TaZr2W2Mo in Amm2
functional: GAM
density of electronic states g(E) within roughly 0.2 eV on either side of the Fermi level: 1.075 states/eV per atom